[PBEsol+DMFT] Cr3Si-type Mo3Sn: largest lasting moment of a d shell in the paramagnet = 0.104 μB, largest instantaneous moment of a d shell = 1.768 μB, mass enhancement of the quasiparticles = 1.119
[r2SCAN] HfSc2Cu (P4/mmm): lattice constant a = 3.170 Å, lattice constant c = 8.006 Å, density = 6.852 g/cm³, mean distance to the nearest neighbour = 2.908 Å, mean distance from Cu to its 12 nearest neighbours = 2.937 Å